Computed values

Q: What does LC-ωPBE-D3(BJ)/SMD//B3LYP-D4 give for the bond-breaking attack of HF with H3O⁺ on the Si–Si bond of the Si model cluster Si(SiH3)2F-SiH3 in water (with 3 extra water molecules treated explicitly, 1 mol L⁻¹ preassembled etchant, via an associative pathway) (remark: this method missed its lab check)?
A: The maximum Gibbs energy rise from the reactants or any minimum to a later transition state at 25 °C is 147.9 kJ/mol and the base-10 logarithm of the per-bond Eyring rate in s⁻¹ at 25 °C and a pre-associated etchant concentration of 1 mol L⁻¹ is -13.1.

Task: estimate the r2SCAN on HSE06 geometries result for Ag replacing Ga (Ag_Ga) in wurtzite gallium mononitride (charge 0, spin 1, about Cs symmetry, nucleus: Ga with 4 N at 1.94 to 1.95 Å, 1.94 Å from the atom with the most spin, mean of 2 alike, the higher in axial coupling's size of 2 such) (remark: the isotropic part lacks core polarization; in a test radical the isotropic part was over 25% off the all-electron value).
Answer: isotropic hf interaction constant a of ⁶⁹Ga -30.4 MHz and axial hyperfine coupling constant b of ⁶⁹Ga (with A∥ = a + 2b) 0.92 MHz